Calculated properties

Calculations on substitutional Cl on the O site in amorphous Ga-Zn-O (Ga:Zn = 2:1) (at an O position whose bonds measured 1.84 and 1.88 Å to Ga and 1.96 Å to Zn before the defect was introduced) with HSE06 (remark: a learned potential made the glass; not checked against measurements; one site in one model) yield a Fermi level, counted upwards from the conduction band minimum, at which the ion takes two electrons and parts into a neutral O vacancy and a distant ion (charge +1) of 0.06 eV.

With r2SCAN, we obtain for F on O's site in amorphous In-Ga-Zn oxide (In:Ga:Zn = 2:1:2) (at an O site originally bonded to Ga at 1.80 Å, Zn at 1.96 Å, In at 2.10 Å) (remark: a learned potential made the glass; not checked against measurements; one site in one model) a Fermi level, counted upwards from the conduction band minimum, at which the ion takes two electrons and parts into a neutral O vacancy and a distant ion (charge +1) of 0.57 eV.

Calculations on the O-site Cl dopant in amorphous InGaZnO (In/Ga/Zn = 4/2/3) (site average) with HISS (remark: a learned potential made the glass; not checked against measurements; some of the neutral vacancies are shallow in r2SCAN, and may ionise in a larger cell) yield a Fermi level, counted upwards from the conduction band minimum, at which the ion takes two electrons and parts into a neutral O vacancy and a distant ion (charge +1) of 0.27 eV.

With HSE06, we obtain for substitutional Cl on the O site in amorphous In-Zn-O (In:Zn = 1:5) (O site originally coordinated by four Zn atoms at 1.94, 1.94, 2.03 and 2.14 Å) (remark: a learned potential made the glass; not checked against measurements; one site in one model; includes a lasting rearrangement of the glass) a Fermi level, counted upwards from the conduction band minimum, at which the ion takes two electrons and parts into a neutral O vacancy and a distant ion (charge +1) of 1.22 eV.

With DD-PBE0, we obtain for Cl on O's site in amorphous In-Ga-Zn oxide (In:Ga:Zn = 3:2:1) (at an O site originally bonded to Ga at 1.82 Å, Zn at 1.88 Å, In at 2.14 Å) (remark: a learned potential made the glass; not checked against measurements; one site in one model) a Fermi level, counted upwards from the conduction band minimum, at which the ion takes two electrons and parts into a neutral O vacancy and a distant ion (charge +1) of 0.14 eV.

Calculations on the O-site Cl dopant in amorphous InGaZnO (In/Ga/Zn = 1/4/1) (former O site (originally 2 × Zn at 1.96/1.98 Å, 1 × Ga at 2.02 Å, 1 × In at 2.17 Å)) with HSE06 (remark: a learned potential made the glass; not checked against measurements; one site in one model) yield a Fermi level, counted upwards from the conduction band minimum, at which the ion takes two electrons and parts into a neutral O vacancy and a distant ion (charge +1) of 0.39 eV.

With HSE06, we obtain for substitutional F on the O site in amorphous In-Zn-O (In:Zn = 1:1) (where the removed O had bonds to Zn (1.96 and 2.22 Å) and In (2.09 and 2.14 Å)) (remark: a learned potential made the glass; not checked against measurements; one site in one model) a Fermi level, counted upwards from the conduction band minimum, at which the ion takes two electrons and parts into a neutral O vacancy and a distant ion (charge +1) of 0.73 eV.

Calculations on the O-site Cl dopant in amorphous InGaZnO (In/Ga/Zn = 1/3/6) (O site originally coordinated by Ga (1.82 Å) and two Zn (1.87 and 1.94 Å)) with HSE06 (relaxed in HSE06) (remark: a learned potential made the glass; not checked against measurements; one site in one model) yield a Fermi level, counted upwards from the conduction band minimum, at which the ion takes two electrons and parts into a neutral O vacancy and a distant ion (charge +1) of -0.34 eV.

With HSE06, we obtain for Cl on O's site in amorphous Ga2O3 (at an O site originally bonded to Ga at 1.79 Å, Ga at 1.86 Å, Ga at 1.98 Å) (remark: a learned potential made the glass; not checked against measurements; one site in one model) a Fermi level, counted upwards from the conduction band minimum, at which the ion takes two electrons and parts into a neutral O vacancy and a distant ion (charge +1) of -0.43 eV.

Calculations on F on O's site in amorphous InGaZnO4 of low density (5.53 g/cm³) (at an O site originally bonded to In at 2.13 Å, In at 2.16 Å, In at 2.22 Å, In at 2.34 Å) with DD-PBE0 (remark: a learned potential made the glass; not checked against measurements; one site in one model) yield a Fermi level, counted upwards from the conduction band minimum, at which the ion takes two electrons and parts into a neutral O vacancy and a distant ion (charge +1) of -0.25 eV.

With HISS, we obtain for the O-site F dopant in amorphous InGaZnO (In/Ga/Zn = 3/1/1) (O site originally coordinated by Ga (1.83 Å) and two In (2.07 and 2.20 Å)) (remark: a learned potential made the glass; not checked against measurements; one site in one model) a Fermi level, counted upwards from the conduction band minimum, at which the ion takes two electrons and parts into a neutral O vacancy and a distant ion (charge +1) of -0.01 eV.

Calculations on the O-site F dopant in amorphous InGaZnO (In/Ga/Zn = 1/1/2) (former O site (originally 2 × Zn at 1.94/2.00 Å, 1 × In at 2.12 Å, 1 × Ga at 2.14 Å)) with HISS (remark: a learned potential made the glass; not checked against measurements; one site in one model; includes a lasting rearrangement of the glass) yield a Fermi level, counted upwards from the conduction band minimum, at which the ion takes two electrons and parts into a neutral O vacancy and a distant ion (charge +1) of 0.00 eV.

With HSE06 (relaxed in HSE06), we obtain for the O-site F dopant in amorphous InGaZnO (In/Ga/Zn = 3/1/2) (at an O position whose bonds measured 1.93 and 1.94 Å to Zn and 2.05 Å to In before the defect was introduced) (remark: a learned potential made the glass; not checked against measurements; one site in one model) a Fermi level, counted upwards from the conduction band minimum, at which the ion takes two electrons and parts into a neutral O vacancy and a distant ion (charge +1) of 0.68 eV.

With r2SCAN, we obtain for substitutional F on the O site in amorphous In-Ga-O (In:Ga = 1:2) (at an O position whose bonds measured 1.81 and 1.86 Å to Ga and 2.06 Å to In before the defect was introduced) (remark: a learned potential made the glass; not checked against measurements; one site in one model) a Fermi level, counted upwards from the conduction band minimum, at which the ion takes two electrons and parts into a neutral O vacancy and a distant ion (charge +1) of 0.51 eV.

With HISS, we obtain for substitutional F on the O site in amorphous In-Zn-O (In:Zn = 2:1) (at an O site with original bond lengths of 2.11, 2.14 and 2.16 Å (In–O) and 2.39 Å (Zn–O)) (remark: a learned potential made the glass; not checked against measurements; one site in one model) a Fermi level, counted upwards from the conduction band minimum, at which the ion takes two electrons and parts into a neutral O vacancy and a distant ion (charge +1) of 1.17 eV.

With HISS, we obtain for Cl on O's site in amorphous In-Ga oxide (In:Ga = 2:1) (at an O site originally bonded to Ga at 1.87 Å, Ga at 1.89 Å, In at 2.41 Å, In at 2.47 Å) (remark: a learned potential made the glass; not checked against measurements; one site in one model; includes a lasting rearrangement of the glass) a Fermi level, counted upwards from the conduction band minimum, at which the ion takes two electrons and parts into a neutral O vacancy and a distant ion (charge +1) of 0.60 eV.

With HSE06 (relaxed in HSE06), we obtain for Cl on O's site in amorphous In-Zn oxide (In:Zn = 1:3) (at an O site originally bonded to Zn at 1.97 Å, Zn at 1.99 Å, Zn at 2.06 Å, In at 2.22 Å) (remark: a learned potential made the glass; not checked against measurements; one site in one model) a Fermi level, counted upwards from the conduction band minimum, at which the ion takes two electrons and parts into a neutral O vacancy and a distant ion (charge +1) of 0.94 eV.

With r2SCAN, we obtain for F on O's site in amorphous In-Ga-Zn oxide (In:Ga:Zn = 2:1:3) (at an O site originally bonded to Zn at 1.94 Å, Zn at 1.97 Å, In at 2.12 Å, In at 2.27 Å) (remark: a learned potential made the glass; not checked against measurements; one site in one model) a Fermi level, counted upwards from the conduction band minimum, at which the ion takes two electrons and parts into a neutral O vacancy and a distant ion (charge +1) of 0.72 eV.

With HISS, we obtain for the O-site Cl dopant in amorphous InGaZnO (In/Ga/Zn = 5/1/3) (site average) (remark: a learned potential made the glass; not checked against measurements; the sites that gave a value needn't be typical; some of the neutral vacancies are shallow in r2SCAN, and may ionise in a larger cell) a Fermi level, counted upwards from the conduction band minimum, at which the ion takes two electrons and parts into a neutral O vacancy and a distant ion (charge +1) of 0.28 eV.

With DD-PBE0, we obtain for substitutional F on the O site in amorphous In-Ga-O (In:Ga = 1:5) (at an O position whose bonds measured 1.87 and 1.89 Å to Ga and 2.13 Å to In before the defect was introduced) (remark: a learned potential made the glass; not checked against measurements; one site in one model) a Fermi level, counted upwards from the conduction band minimum, at which the ion takes two electrons and parts into a neutral O vacancy and a distant ion (charge +1) of -0.05 eV.

Calculations on the O-site F dopant in amorphous InGaZnO (In/Ga/Zn = 1/1/4) (O site originally coordinated by Ga (1.82 Å) and two Zn (1.90 and 1.94 Å)) with HSE06 (remark: a learned potential made the glass; not checked against measurements; one site in one model) yield a Fermi level, counted upwards from the conduction band minimum, at which the ion takes two electrons and parts into a neutral O vacancy and a distant ion (charge +1) of 0.56 eV.

Calculations on Cl on O's site in amorphous In-Ga oxide (In:Ga = 1:1) (at an O site originally bonded to Ga at 1.84 Å, Ga at 1.86 Å, In at 2.08 Å) with r2SCAN (remark: a learned potential made the glass; not checked against measurements; one site in one model; a lower form exists; includes a lasting rearrangement of the glass) yield a Fermi level, counted upwards from the conduction band minimum, at which the ion takes two electrons and parts into a neutral O vacancy and a distant ion (charge +1) of 0.60 eV.

Calculations on Cl on O's site in amorphous In-Ga-Zn oxide (In:Ga:Zn = 1:3:2) (at an O site originally bonded to Ga at 1.84 Å, Zn at 1.98 Å, Ga at 2.01 Å, Zn at 2.16 Å) with HSE06 (relaxed in HSE06) (remark: a learned potential made the glass; not checked against measurements; one site in one model; a lower form of another sort isn't counted) yield a Fermi level, counted upwards from the conduction band minimum, at which the ion takes two electrons and parts into a neutral O vacancy and a distant ion (charge +1) of -0.01 eV.

With HISS, we obtain for F on O's site in amorphous In-Zn oxide (In:Zn = 5:1) (at an O site originally bonded to Zn at 1.93 Å, In at 2.10 Å, In at 2.14 Å) (remark: a learned potential made the glass; not checked against measurements; one site in one model) a Fermi level, counted upwards from the conduction band minimum, at which the ion takes two electrons and parts into a neutral O vacancy and a distant ion (charge +1) of 1.24 eV.